compound; space group; system; functional; remark; result
O2Ti5; C2/c; -; DFT (PBEsol); without LO-TO splitting; highest-frequency Γ mode without LO–TO splitting 544 cm-1
AsIn5NP3(010) slab; Cm; 6.1 Å film; DFT (PBEsol); -; E_vac − E_CBM 4.41 eV
AlNNiO(100) slab; P4/nmm; 5.3 Å film; DFT (r2SCAN); -; work function Φ 4.20 eV
Co3Ni5Cu2; P3m1; Pt substituting for Ni (site 2 of 5), 20% Pt; hybrid DFT (HSE06); -; "N(E) within ~0.4 eV of E_F 0.373 states/eV per atom; maximum site-projected spin moment 2.171 Bohr magnetons"
BiHfTe; R-3m; two-dimensional crystal, 1 layer; rev-vdW-DF2; -; heat of formation -0.30 eV atom⁻¹
AuBa2Se(010) slab; Pmmn; 13.1 Å film; DFT (PBEsol); -; N(E) within ~0.2 eV of E_F 0.672 states/eV per atom
AlHfNi; P-62m; neutral point defect V_{Hf}, 27-atom cell, from the pure elements; DFT (PBEsol); -; formation enthalpy 3.36 eV
orthorhombic BaSi2; Pnma; Ag substituting for Si (site 2 of 3), 1 in 16; DFT (r2SCAN); -; "a 8.920 Å; cell parameter along the b axis 6.794 Å; c-axis lattice parameter 11.68 Å; average distance from the dopant site to its 3 nearest neighbors 2.668 Å; ΔV/V (per-atom volumes) -0.300 %"